Q: What does DFT-r2SCAN give for Al1 Ca2 O6 Ta1 [#225] (using the Sr2AlTaO6 cell parameters)?
A: The calculated E_gap is 4.03 eV.

Task: estimate the DD-r2SCANH result for K2Li4SbAs [Pmm2] (+2.25% biaxial strain in the (001) plane).
Answer: calculated direct band gap 1.821 eV and median optical transition energy E_med 4.571 eV

Q: What does DFT-HSE06 give for Nb1 Se4 Te2 W2 [#156]?
A: The calculated E_gap is 0.00 eV.

Task: estimate the PBEsol+DMFT result for manganese disulfide [#164] (+3.6% equibiaxial strain in (0001)).
Answer: largest local d moment surviving at long times in the paramagnet 2.962 Bohr magnetons and maximum short-time (τ = 0) d-shell moment 3.228 Bohr magnetons

Q: What does DFT-r2SCAN give for Bi1 Tl3 [#194]?
A: The heat of formation is 0.04 eV per atom.

Task: estimate the DFT-PBEsol result for Zr6TiV3Ag2 [Pmm2] (remark: doubtful).
Answer: volume per atom 18.5 Å³/atom

Task: estimate the r2SCAN+SOC result for P1 Si3 Ta4 [#166].
Answer: mean density of states in a window of roughly ±0.2 eV centred on EF 0.355 states/eV per atom

Task: estimate the WC result for Mn4GaAl3 [Pmmm] (no spin) (remark: doubtful: it includes the strain energy of another functional's geometry).
Answer: total energy relative to the ferromagnetically initialized calculation 313.7 meV per Mn atom

Q: What does SevenNet-0 (machine-learned potential) give for PdCo2AsTe [P21/m]?
A: The Hill shear modulus is 22.96 GPa, the VRH-averaged elastic modulus E is 63.45 GPa, the VRH Poisson's ratio is 0.382, the isotropic aggregate VP is 3.826 km s⁻¹, the transverse sound velocity vt of the polycrystalline aggregate is 1.673 km s⁻¹ and the Debye temperature derived from elastic moduli is 217.6 K.

Q: What does M05-2X give for C10H6S2 [#2]?
A: The calculated direct band gap is 5.662 eV.

Task: estimate the SevenNet-0 (machine-learned potential) result for Ca4Co3Ir3Pb2 [R-3m] (+2% biaxial strain in the (0001) plane).
Answer: volume per atom 19.7 Å³/atom

Q: What does DFT-HSE06 give for Ca2 Cr1 Nb1 O6 [#12]?
A: The largest local magnetic moment (spin contribution) is 2.812 Bohr magnetons.

Q: What does DFT-HSE06 give for Pt3 S3 Se2 Te1 [#8] (-0.8% equibiaxial strain in (001))?
A: The calculated E_gap is 0.00 eV.

Q: What does RPA@PBEsol give for Fe7 Ge1 [#139] (remark: doubtful: it includes the strain energy of another functional's geometry)?
A: The heat of formation is -0.07 eV per atom.

Q: What does DFT-r2SCAN give for Mg1 Se2 Zn1 [#156] (+4.5% uniaxial deformation along [0001], cell otherwise fixed)?
A: The reciprocal of the direction-averaged inverse hole effective mass is 0.438 m_0, the energy difference ΔE with respect to the unstrained lattice is 14.82 meV per atom and the uniaxial normal stress (compression negative) is 4.321 GPa.

Task: estimate the DFT-r2SCAN result for Ag3 Na1 S2 Se2 Zr1 [#35].
Answer: lowest photon energy hν with α ≥ 10 μm⁻¹ 2.970 eV, R(589 nm) 21.98 %, optical constant n at 589 nm 2.764, extinction coefficient k at 589 nm 0.054, optical constant n at 193 nm 1.881 and extinction coefficient k at 193 nm 1.006

Q: What does optB86b-vdW give for Ag2 Ca2 Mn1 Ni7 [#6]?
A: The mean density of states in a window of roughly ±0.4 eV centred on EF is 1.018 states/eV per atom, the spin polarization near the Fermi level is 4.00 % and the largest local magnetic moment (spin contribution) is 3.409 Bohr magnetons.

Task: estimate the rVV10 result for Pd3 S8 V2 [#164].
Answer: volume per atom 23.0 Å³/atom

Q: What does DFT-PBEsol give for Ag3 Ir1 Pt4 [#156] (+1% equibiaxial strain in (0001)) (remark: doubtful)?
A: The magnetic moment per atom is 0.03 μ_B/atom.

Task: estimate the HSE06+D3(BJ) result for PbH3BrClF [Pnma].
Answer: calculated E_gap 4.09 eV

Task: estimate the DFT-r2SCAN result for Co1 Ir2 Mn4 [#166].
Answer: mass density 10.67 g/cm³, average nearest-neighbor distance 2.539 Å, length of lattice vector a 4.195 Å, cell length c 20.32 Å and average distance from the Mn site to the atoms in its nearest-neighbour shell 2.687 Å

Task: estimate the DFT-HSE06 result for Al2 Mg1 Se4 [#46] (C2-ordered).
Answer: heat of formation -1.10 eV per atom

Q: What does GW (G0W0 from HSE06) give for Li1 Na1 S1 Se3 V2 [#12] (+1.5% equibiaxial strain in (001))?
A: The calculated E_gap is 0.89 eV.

Q: What does DD-r2SCANH give for Br3 Te1 [#8]?
A: The calculated E_gap is 3.58 eV.

Q: What does DFT-HSE06 give for In2 P4 Sn1 Zn1 [#42]?
A: The cell length c is 11.58 Å, the mass density is 4.612 g/cm³ and the average nearest-neighbor distance is 2.461 Å.

Q: What does r2SCAN+D3(BJ) give for Ni1 Sb1 Zr1 [#63]?
A: The mean density of states in a window of roughly ±0.2 eV centred on EF is 0.647 states/eV per atom.

Task: estimate the DFT-PBEsol result for Co4 Mo1 Nb5 Ni2 [#44].
Answer: heat of formation -0.08 eV per atom

Q: What does SevenNet-l3i5 (machine-learned potential) give for NbZrInC [P-3m1]?
A: The lowest zone-centre optic mode frequency (negative when imaginary) is 49.26 cm-1.

Q: What does DFT-PBEsol give for Cr1 Pb4 S2 Te3 [#107]?
A: The heat of formation is -0.26 eV per atom.

Q: What does DFT-r2SCAN give for Al3 Ga5 P8 [#160]?
A: The conduction-band effective mass is 0.40 m_0.

Task: estimate the DFT-r2SCAN result for FePd2Zn [I4/mmm] (spins up-up-down-down) (remark: doubtful).
Answer: energy relative to the FM-initialized state 72.70 meV per Fe atom

Q: What does DFT-HSE06 give for Bi3 Ni1 Pt1 [#11] (+1.5% uniaxial deformation along [001], cell otherwise fixed)?
A: The mean density of states in a window of roughly ±0.2 eV centred on EF is 0.407 states/eV per atom, the energy difference ΔE with respect to the unstrained lattice is 1.298 meV per atom and the uniaxial normal stress (compression negative) is 1.263 GPa.